r²SCAN+rVV10 predicts that the reaction Si-O + HF → Si-F + H-O of one molecule with one Si-O bond in vitreous La₂Si₂O₇ (at one 1.66 Å bond picked as typical, with the attacked Si bonded to 4 O, and the leaving O to 2 Si at an angle of 118° to the bond, with the molecule beside it, before it reacts) (remark: a learned potential made the glass; other bonds change too) has a distance from the attacked Si to the leaving O of 1.68 Å, a distance from the attacked Si to the molecule's F of 2.69 Å, a distance from the molecule's F to the transferred H of 0.99 Å and a distance from the leaving O to the transferred H of 1.46 Å.
HSE06 hybrid DFT predicts that defect complex of an oxygen vacancy and an added fluorine atom near the a-Hf₀.₅Zr₀.₅O₂/a-SiO₂ heterointerface (0.3 Å into the amorphous Hf0.5Zr0.5O2 from interface 1) (remark: one site in one model; not checked against measurements) has a binding energy (positive if bound) relative to a free F atom (charge +1 before and after) of 6.89 eV and a binding energy (positive if bound) relative to a free F atom (charge 0 before and after) of 4.65 eV.
LAK on r²SCAN geometries gives an O atom (bonded to 3 Ga; 2.62 Å from the defect) at an O vacancy holding two H (charge 0; as two H on metals; the missing O was bonded to 2 Ga and 1 Zn; nearest metals Ga at 1.8 Å, Zn at 2.0 Å, Zn at 3.0 Å, Zn at 3.1 Å and Ga at 3.2 Å) in amorphous Ga-Zn-O with Ga:Zn = 1:1 (remark: such values missed their lab check; a learned potential made the glass; includes a lasting rearrangement of the glass) a quadrupole coupling C_Q of ¹⁷O of 4.38 MHz.
r2SCAN meta-GGA predicts that the point defect Cu(Ti) in anatase TiO₂ (I4₁/amd) (net spin 3 μB at charge 0 and 2 μB at charge -1) (remark: the same atoms are lower as another defect) has a mass-weighted displacement ΔQ between the charge states (0/-1) of 2.12 amu^½ Å and a largest displacement of an atom between the charge states (0/-1) of 0.16 Å.
DD-PBE0 + transition-state theory with r²SCAN prefactors predicts that interstitial O in amorphous InGaZnO4 of low density (5.24 g/cm³) (mean over sites) (remark: a learned potential made the glass; not checked against measurements; it may sooner change its charge at most sites; a lower hop is often missed) has a log10 of the lowest-barrier hop's rate per second (charge 0, the O-O bond passes to another pair of O, at 100 °C) of -8.1, a log10 of the lowest-barrier hop's rate per second (charge 0, the O-O bond passes to another pair of O, at 250 °C) of -2.0 and a log10 of the lowest-barrier hop's rate per second (charge 0, the O-O bond passes to another pair of O, at 400 °C) of 1.4.
PBEsol on r²SCAN+rVV10 geometries predicts that a short-circuited TiN(111)/Al₀.₆₇Sc₀.₃₃N(0001)/TiN(111) capacitor with a wurtzite film and Ti-terminated electrodes (8 cation planes thick, ordered alloy with zigzag chains of the rarer cation, rock-salt TiN strained to fit the film, abrupt single-domain model, with 1/3 N removed and 1/3 O added for each outermost cation at its top interface, polarized away from the top interface) (remark: not checked against measurements; the electrode is strained by up to 5.6%; a band edge may be pinned at the Fermi level) has an out-of-plane electric field in the film (negative if it opposes the polarization) of 7.3 MV/cm.
LAK on r²SCAN geometries gives an H atom (neighbours Zn at 1.64 Å (which has 4 O), Zn at 1.71 Å (3 O); nearest O at 2.58 and 2.64 Å) at interstitial H (charge -1; as H on metal; nearest metals Zn at 1.6 Å, Zn at 1.7 Å, In at 2.9 Å, In at 2.9 Å and Zn at 3.0 Å) in a-In–Ga–Zn–O with cation ratio In:Ga:Zn = 1:1:4 (remark: such values missed their lab check, which had only other elements; a learned potential made the glass; usually not the lowest form at this charge) a quadrupole coupling C_Q of ²H of 0.063 MHz and a field-gradient asymmetry η of 0.47.
LAK on r²SCAN geometries predicts that a Ga atom (bonded to 4 O; 3.26 Å from the defect) at interstitial H (charge -1; as a hydroxyl; nearest metals Ga at 2.3 Å, Ga at 2.6 Å, In at 2.6 Å, Ga at 2.7 Å and In at 2.7 Å) in amorphous In-Ga-O with In:Ga = 1:1 (remark: such values missed their lab check; a learned potential made the glass; metals trap two of the electrons, and in HSE06 such forms are almost never as stable as charge +1; includes a lasting rearrangement of the glass) has a quadrupole coupling C_Q of ⁷¹Ga of 18.5 MHz.
r²SCAN+rVV10 predicts that wurtzite-structure AlN containing 16.7 at.% magnesium and 16.7 at.% zirconium relative to total cations ((0001) film at -3% biaxial strain, one quasi-random Al32Mg8Zr8N48 cell, uniform polarization reversal through the layered hexagonal structure) has a mean travel of the anions relative to the cations of 1.265 Å and an effective charge of an anion over its travel of -2.91 e.
rev-vdW-DF2//r²SCAN+rVV10 gives the reaction O-BMe2* + NH3 → O-BMe(NH2)* + CH4 (co-reactant's ligand exchange; following O-H* + BMe3 → O-BMe2* + CH4; the grafted B is bonded to one O of the surface) on α-cristobalite SiO2(101) with 4.9 single silanols per nm² (1.63 nm² cell) (remark: r2SCAN+rVV10 missed its lab check on barriers) an activation barrier (from the adsorbed state) of 1.48 eV, a transition-state energy (relative to the separated reactants) of 0.51 eV and a reverse barrier (from the adsorbed products) of 1.93 eV.
PBEsol on r²SCAN geometries gives one impact of a neutral 5 eV F atom on clean (100) surface of TiN (incident along the normal, on a line that passes 1.08 Å from N at the top and 1.12 Å from Ti 0.2 Å below the top, slab at 0 K, at the moment of the greatest force on the projectile) (remark: not checked against measurements; one trajectory, not a mean) a potential energy (relative to the slab at rest and the projectile far away) of 1.45 eV.
r2SCAN meta-GGA predicts that an O atom (bonded to 3 In and 1 Zn; 3.45 Å from the defect) at an O vacancy (charge 0; the missing O was bonded to 2 In and 2 Ga; nearest metals In at 1.9 Å, Ga at 2.1 Å, Ga at 2.2 Å, In at 2.4 Å and Zn at 2.9 Å) in amorphous In-Ga-Zn oxide (In:Ga:Zn = 2:1:2) (remark: such values missed their lab check; a learned potential made the glass; it may ionize in a larger cell) has a quadrupole coupling C_Q of ¹⁷O of 4.38 MHz and a field-gradient asymmetry η of 0.07.
ωB97M-V with measured sublimation enthalpies and rev-vdW-DF2's formation energy of the solid gives the reaction 2 Ni(EtCp)2(g) + 3 [Al(CH3)2Cl]2(g) + 5/2 H2(g) → Ni2Al3(s) + 3 Al(CH3)Cl2(g) + 4 cyclo[C(CHCH3)CHCHCHCH](g) + 9 CH4(g) (remark: this method missed its lab check) a reaction enthalpy at 298 K of -0.37 eV.
B3LYP-D4/C-PCM gives the third intermediate in the aqueous cleavage of the Si-O bond of Si(OH)3-OH by HF with H3PO4 (3 further explicit waters, etchant at 1 mol/L, its parts already together, associative path; at this point: adduct) a Si-O distance (bond to the leaving group) of 1.872 Å, a Si-F distance (new bond) of 1.694 Å and an angle between the new bond and the bond to the leaving group of 179 degrees.
HSE06-D3(BJ)//r²SCAN+rVV10 predicts that the reaction O-H* + Cu(hfac)(vtms) → O-Cu(vtms)* + Hhfac (first ligand exchange; vtms = vinyltrimethylsilane) on hydroxylated monoclinic HfO2(-111), with 2.3 terminal OH and 2.3 bridging OH per nm² (1.31 nm² cell) (remark: not checked against measurements; a bond of the adsorbed molecule has already changed; other bonds change too) has an adsorption energy before reaction (negative if bound) of -2.15 eV.
PBEsol ΔSCF on r²SCAN+rVV10 geometries gives a C atom (bonded to 3 H and Si; one of 3 alike) of intact adsorbed SiMe3(NMe2) on β-Ga₂O₃ (010) surface without adsorbates (coverage 0.73 per nm²) (remark: not checked against measurements; the surface is metastable, as it has a lower form) a core-level C 1s binding-energy shift (relative to C bonded to 3 H and Si in gaseous SiMe3(NMe2)) of 0.36 eV.
LAK on r²SCAN geometries gives an O atom (neighbours Zn at 1.90 Å (which has 4 O), Zn at 1.93 Å (4 O), Zn at 1.97 Å (3 O), In at 2.22 Å (6 O); 3.11 Å from the defect) at interstitial H (charge -1; as H on metal; nearest metals Zn at 1.6 Å, In at 1.9 Å, Zn at 2.2 Å, Zn at 3.1 Å and In at 3.2 Å) in amorphous In-Zn-O with In:Zn = 1:5 (remark: such values missed their lab check; a learned potential made the glass; usually not the lowest form at this charge; includes a lasting rearrangement of the glass) a quadrupole coupling C_Q of ¹⁷O of -1.99 MHz and a field-gradient asymmetry η of 0.76.
DLPNO-CCSD(T)/CBS//B3LYP-D4 plus ωB97M-V/SMD solvation predicts that the OH⁻-induced splitting of the Si–N bond of the water-solvated silicon nitride cluster Si(NH₂)₃-NH₂ (1 further explicit water, etchant at 1 mol/L, associative path) (remark: this method missed its lab check; in ωB97M-V/SMD it lies below a neighboring minimum, so is no barrier from that side; with so few waters the separated reactants lie too high, so the etchant seems too reactive) has a Gibbs energy of the second transition state relative to the separated reactants (H transfer, 25 °C) of 31.6 kJ/mol.
r²SCAN+rVV10 gives the etch step (*Ge)2(*GeBr)GeBr + F(g) → (*Ge)2GeBrF + *GeBr• (F• breaking the Ge-Ge dimer bond) on Ge(100)-(2×1), with one Br on each dimer atom (1.28 nm² cell) (remark: its electronic state is in doubt; the saddle covers only a later part of the step) a Ge-F distance at the transition state (a bond that the reaction forms) of 1.78 Å, a Ge-Ge distance at the transition state (a bond that the reaction breaks) of 2.80 Å and a lower bound on the transition state's imaginary frequency of 65 cm-1.
HSE06 ΔSCF on r²SCAN+rVV10 geometries predicts that an N atom (bonded to 3 C and Al) of intact adsorbed AlH3(NMe3) on hydroxylated α-Al₂O₃ (0001) facet with bridge-bonded OH at a surface concentration of 15.3/nm² (coverage 0.73 per nm²) (remark: not checked against measurements) has a core-level N 1s binding-energy shift (relative to N bonded to 3 C and Al in gaseous AlH3(NMe3)) of -1.65 eV.
LAK on r²SCAN geometries predicts that an O atom (bonded to 2 In, 1 Ga and 1 Zn; 3.25 Å from the defect) at an O vacancy holding one H (charge +1; as H on metal; the missing O was bonded to 2 In and 2 Zn; nearest metals Zn at 1.7 Å, Zn at 1.8 Å, In at 2.5 Å, In at 2.7 Å and Zn at 3.6 Å) in a-In–Ga–Zn–O with cation ratio In:Ga:Zn = 3:1:1 (remark: such values missed their lab check; a learned potential made the glass) has a quadrupole coupling C_Q of ¹⁷O of 2.55 MHz.
RPBE on r²SCAN geometries predicts that vacancy-assisted osmium migration in ZrSi₂ (Cmcm) (on Zr's site, paired with a vacancy of Zr, axes c < a < b) (remark: not checked against measurements; an upper bound; activation energies built on it missed their lab check) has a migration barrier (within the (010) plane) of 3.40 eV and a top of the highest hop in which the guest moves (above the lowest guest-vacancy pair) of 2.10 eV.
PBEsol on HSE06 geometries predicts that the point defect Nᵢ in ZnO (charge 0, spin 1/2, about Cs symmetry, nucleus: O with 1 N at 1.36 Å and 2 Zn at 1.97 Å, 1.36 Å from the atom with the most spin) has an isotropic ¹⁷O hyperfine coupling a of -11.1 MHz, an axial ¹⁷O hyperfine coupling b (A∥ = a + 2b) of -34.7 MHz, a quadrupole coupling eQVzz/h of ¹⁷O of 11.5 MHz and a net spin on the atom (in its Voronoi cell) of 0.187 electrons.
HSE06 on r²SCAN geometries gives a Zn atom (bonded to 4 O at 1.94 to 2.01 Å) in amorphous In-Zn-O with In:Zn = 1:2 (defect-free, quenched sample 6) (remark: such values missed their lab check; a learned potential made the glass; the sign means little, as η is near 1) a quadrupole coupling C_Q of ⁶⁷Zn of -11.4 MHz.
HSE06 on r²SCAN geometries gives a Zn atom (bonded to 4 O; 2.89 Å from the defect) at an O vacancy holding two H (charge +2; as one H on metal and a hydroxyl; the missing O was bonded to 4 Zn; nearest metals Zn at 1.9 Å, Zn at 1.9 Å, Zn at 2.1 Å, Zn at 3.2 Å and Zn at 3.4 Å) in amorphous In-Zn-O with In:Zn = 1:3 (remark: such values missed their lab check; a learned potential made the glass) a quadrupole coupling C_Q of ⁶⁷Zn of 15.8 MHz.
HSE06-D3(BJ)//r²SCAN+rVV10 gives the etch step *OH + *OH → *O + H2O(g) (H2O forming from OH and a neighbouring OH; once the site has reacted with 2 HBr) on adsorbate-free hexagonal La₂O₃(0001) (1.20 nm² cell) (remark: not checked against measurements; the initial surface may have a lower form; the product is barely a minimum) a reverse barrier (from the adsorbed products) of 0.01 eV.
PBEsol on HSE06 geometries gives Pt on Si's site next to Sb on Si's site in diamond cubic Si (Fd-3m) (charge 0, spin 1/2, about Cs symmetry, nucleus: Pt with 3 Si at 2.30 to 2.33 Å and 1 Sb at 2.55 Å, part of the defect and with the most spin) a net spin on the atom (in its Voronoi cell) of 0.169 electrons.
r2SCAN meta-GGA gives an O atom (bonded to 1 In, 1 Ga and 2 Zn; 2.80 Å from the defect) at interstitial H (charge -1; as a hydroxyl; nearest metals Ga at 2.4 Å, Zn at 2.6 Å, In at 2.8 Å, Ga at 3.0 Å and Ga at 3.1 Å) in a-In–Ga–Zn–O with cation ratio In:Ga:Zn = 2:3:1 (remark: such values missed their lab check; a learned potential made the glass; metals trap two of the electrons, and in HSE06 such forms are almost never as stable as charge +1; includes a lasting rearrangement of the glass) a quadrupole coupling C_Q of ¹⁷O of 2.56 MHz and a field-gradient asymmetry η of 0.44.
DFT (PBEsol) gives Pca21-phase HfO₂ doped with 6.25% Al and 6.25% Gd (cation-site basis) and containing 3.12% compensating O vacancies (O-site basis) (stress-free, one quasi-random Hf28Al2Gd2O62 cell, single domain, axis 1 the long one and 3 along the polarization as counted from fluorite) (remark: not checked against measurements; the polar phase is strongly distorted) an elastic constant C44 of 58 GPa, an elastic constant C55 of 5 GPa and an elastic constant C66 of 69 GPa.
HSE06 hybrid DFT predicts that the (O(Se) + P(Se)) complex in 2H-WSe₂ (2H polytype, at the measured lattice, charge 0, C1 symmetry, local vibrational mode: the 3rd highest of 7) has a harmonic wavenumber of 492 cm-1.
r²SCAN+rVV10 with HSE06 band edges predicts that the point defect Cuᵢ in orthorhombic Sb₂S₃ (remark: a lower state may be missing; less sure for a partly filled d or f shell; a charge may not be stable) has a transition level above valence band (+3/+1) of 0.10 eV and a transition level below conduction band (+3/+1) of 1.73 eV.
HSE06 on r²SCAN geometries predicts that an O atom (bonded to 2 In and 1 Ga; 3.89 Å from the defect) at interstitial H (charge -1; as H on metal; nearest metals Ga at 1.7 Å, In at 2.2 Å, In at 2.8 Å, Ga at 2.9 Å and Ga at 3.1 Å) in amorphous In-Ga-O with In:Ga = 2:1 (remark: such values missed their lab check; a learned potential made the glass; the structure isn't a minimum in HSE06; usually not the lowest form at this charge) has a quadrupole coupling C_Q of ¹⁷O of 5.96 MHz.